First-principles data

near-interfacial V_O defect with one N atom added, a-HfO₂ on a-InGa₃Zn₂O₈, at a depth of 0.7 Å in amorphous InGa₃Zn₂O₈ from interface 1; r²SCAN (remark: one site in one model; a nearby site is lower; a lower state of another sort isn't counted; a lower structure may be missing; includes a wider rearrangement of the stack; an unsure charge correction; not checked against measurements); N binding energy with E_F at the valence band edge of a-InGa₃Zn₂O₈ (free-atom reference, positive = bound) 6.56 eV; E_bind of N (isolated-atom reference, positive = stable against loss of the atom), E_F at mid-gap of amorphous InGa₃Zn₂O₈ 3.99 eV
oxygen vacancy with incorporated nitrogen near the interface of amorphous HfO₂ on amorphous SiO₂, model 2, at a depth of 0.3 Å in amorphous HfO₂ from interface 1; r²SCAN (remark: one site in one model; a lower structure may be missing; not checked against measurements); dissociation energy for release of a free N atom, defect charge q = +2 in both initial and final states 1.94 eV; E_bind of N (isolated-atom reference, positive = stable against loss of the atom), E_F at mid-gap of amorphous HfO₂ 5.15 eV
near-interfacial V_O defect with one N atom added, a-HfO₂ on a-In₃GaZn₂O₈, at a depth of 0.5 Å in amorphous In₃GaZn₂O₈ from interface 2; r²SCAN (remark: one site in one model; the defect moves or rebonds away from this site; a lower structure may be missing; not checked against measurements); N binding energy with E_F at the valence band edge of a-In₃GaZn₂O₈ (free-atom reference, positive = bound) 3.29 eV
an O vacancy with added N near the interface of Al2O3 on Ga-terminated GaAs(001), 0.1 Å into the amorphous Al2O3 from interface 1, the upper cation-terminated (001) face of GaAs against Al2O3; HISS (remark: one site in one model; includes a wider rearrangement of the stack; a lower structure may be missing; not checked against measurements); N binding energy E_b (free-atom reference, E_F at the GaAs VBM, positive = bound) 1.95 eV; binding energy relative to an isolated N atom with the Fermi level at midgap of GaAs (positive = bound) 4.22 eV
near-interfacial V_O defect with one N atom added, a-HfO₂ on a-InGaZn₄O₇, at a depth of 0.9 Å in amorphous InGaZn₄O₇ from interface 2; HSE06 (remark: one site in one model; a nearby site is lower; a lower state of another sort isn't counted; a lower structure may be missing; includes a wider rearrangement of the stack; not checked against measurements); N binding energy with E_F at the valence band edge of a-InGaZn₄O₇ (free-atom reference, positive = bound) 10.94 eV
a regular C-C bond with added N near the interface of SiO2 on the polar faces of 4H-SiC (model 4), 1.1 Å into the 4H-SiC from interface 1, the Si face, (0001), of 4H-SiC against SiO2; HISS (remark: one site in one model; the passivant doesn't stay bonded at the defect; the defect moves or rebonds away from this site; includes a wider rearrangement of the stack; not checked against measurements); dissociation energy for release of a free N atom, defect charge q = 0 in both initial and final states 3.73 eV; binding energy relative to an isolated N atom with the Fermi level at midgap of 4H-SiC (positive = bound) 3.73 eV
regular Si-Si bond + N, near the SiO₂/Si₀.₅Ge₀.₅(001) interface (Si₀.₅Ge₀.₅ strained to Si), Si₀.₅Ge₀.₅ side of interface 1, d = 1.6 Å; HSE06 (remark: one site in one model; the defect moves or rebonds away from this site; not checked against measurements); dissociation energy for release of a free N atom, defect charge q = +1 in both initial and final states 7.97 eV; N binding energy E_b (free-atom reference, E_F at the Si₀.₅Ge₀.₅ VBM, positive = bound) 6.59 eV; binding energy relative to an isolated N atom with the Fermi level at midgap of Si₀.₅Ge₀.₅ (positive = bound) 6.22 eV
oxygen-vacancy–nitrogen complex near the interface of amorphous-SiO₂-capped monolayer MoS₂, at a depth of 1.8 Å in amorphous SiO₂ from interface 1; HSE06+D3(BJ) (remark: one site in one model; includes a wider rearrangement of the stack; not checked against measurements); E_b relative to an isolated N atom (positive if bound), E_F at the valence-band maximum of monolayer MoS₂ 4.41 eV